Simulation summary

Q: What does r²SCAN give for the inclusion of four hexagonally stacked layers on (111) in ZnSe [F-43m] (both faces together) (remark: not checked against measurements)?
A: The fault energy is 38.4 mJ/m² and the fault energy before relaxation is 39.4 mJ/m².

Task: estimate the r²SCAN result for the antiphase domain boundary on (110) in CoAl [Pm3̄m, no. 221] (displacement vector 1/2[11̄1], after lateral sliding from the ideal structure, 2% in-plane biaxial compressive strain) (remark: this method missed its lab check).
Answer: fault energy 1247 mJ/m²

Q: What does r²SCAN give for the (111) ISF in C [Fd3̄m, no. 227] (3% tensile strain normal to the plane, including the work done against the constant normal stress) (remark: not checked against measurements)?
A: The fault energy is 118 mJ/m².

Q: What does LDA on r2SCAN geometries give for the extrinsic-type stacking fault on the (111) plane of AlAs [F4̄3m, no. 216] (remark: not checked against measurements)?
A: The fault energy is 16.2 mJ/m².

Q: What does r²SCAN give for the intrinsic fault in the (111) stacking of a random fcc Ag₀.₇₅Cu₀.₂₅ alloy (solute atoms not allowed to segregate) (remark: this method missed its lab check)?
A: The fault energy is 19.8 mJ/m².

Task: estimate the LDA on r2SCAN geometries result for the coherent twin boundary with (111) as the twin plane in CdTe [F4̄3m, no. 216] (rotational twin, p-type, carrier concentration 2×10^20 cm^-3) (remark: not checked against measurements).
Answer: fault energy 7.3 mJ/m²

Q: What does LDA on r2SCAN geometries give for the (110) antiphase domain boundary with a lateral shift in InSb [F4̄3m, no. 216] (after a lateral shift from the ideal structure) (remark: not checked against measurements)?
A: The fault energy is 431 mJ/m².

Task: estimate the PBEsol on r2SCAN geometries result for the antiphase domain boundary on (111) in Ir₃Ta [Pm3̄m, no. 221] (displacement vector 1/2[11̄0]) (remark: the same calculation in r2SCAN missed its lab check).
Answer: fault energy 784 mJ/m²

Task: estimate the r²SCAN result for the inversion domain boundary of the type IDB* on (10-10) in BeO [P63mc] (under 2% tensile biaxial strain in the plane) (remark: not checked against measurements).
Answer: fault energy 140 mJ/m²

Q: What does r²SCAN give for the coherent twin boundary with (111) as the twin plane in TiAl [P4/mmm, no. 123] (3% compressive strain normal to the plane, including the work done against the constant normal stress) (remark: not checked against measurements; a lower, probably false magnetic state was set aside)?
A: The fault energy is 74.1 mJ/m².

Q: What does HSE06 on r2SCAN geometries give for the (0001) I2 intrinsic stacking fault in InN [P6₃mc, no. 186] (ε_∥ = −2% (biaxial, in-plane, tension positive)) (remark: not checked against measurements)?
A: The fault energy is 78.6 mJ/m².

Q: What does r²SCAN give for the coherent twin boundary with (111) as the twin plane in GaAs [F4̄3m, no. 216] (rotational twin, p-type, carrier concentration 2×10^20 cm^-3) (remark: not checked against measurements)?
A: The fault energy is 24.9 mJ/m².

Task: estimate the LDA on r2SCAN geometries result for the three-layer twin on (111) in AlP [F4̄3m, no. 216] (two-interface total) (remark: not checked against measurements).
Answer: fault energy 7.9 mJ/m²

Task: estimate the r²SCAN result for the coherent twin boundary with (112) as the twin plane in W [Im3̄m, no. 229] (3% tensile strain normal to the plane, including the work done against the constant normal stress) (remark: not checked against measurements).
Answer: fault energy 681 mJ/m²

Q: What does HSE06 on r2SCAN geometries give for the I2 stacking fault on (0001) in a random wurtzite Al0.667Sc0.333N alloy (without segregation) (remark: the same calculation in r2SCAN missed its lab check; a relaxation didn't converge)?
A: The fault energy is 534 mJ/m².

Q: What does RPBE on r2SCAN geometries give for the I_1 stacking fault on (0001) in Re [P6₃/mmc, no. 194] (2% biaxial tensile strain in the plane) (remark: not checked against measurements)?
A: The fault energy is 45.0 mJ/m².